DFT results

* Pd3PtCu2Al2 (space group Fmm2): HSE06 hybrid DFT bulk modulus 171 GPa
* Sc6AlN7 (space group I4/mmm): DFT (PBEsol) bulk modulus 215 GPa
* Ba2NiSbO6 (space group Fm-3m): r2SCAN meta-GGA bulk modulus 153 GPa
* NiMoB (space group P4/nbm): PET-OMat-S (machine-learned potential) bulk modulus 255 GPa
* NaRaAgAs2 (space group F222): r2SCAN meta-GGA bulk modulus 45 GPa
* LaYSi2 (space group Amm2): HSE06 hybrid DFT bulk modulus 79 GPa
* Sr2ZnSeO6 (space group Fm-3m): MACE-MPA-0 (machine-learned potential) bulk modulus 129 GPa
* Au6Cu7 (space group R-3m): MACE-MPA-0 (machine-learned potential) bulk modulus 123 GPa
* Ag3AuO6 (space group P1): SevenNet-l3i5 (machine-learned potential) bulk modulus 63 GPa
* Fe2Co3Ge (space group P-3m1): PET-OMat-S (machine-learned potential) bulk modulus 168 GPa
* SrCaRuH6 (space group F-43m): DFT (PBEsol) bulk modulus 56 GPa
* BiSb3SeTe5 (space group Cm): PET-OMAD-S+D3(BJ) (machine-learned potential) bulk modulus 46 GPa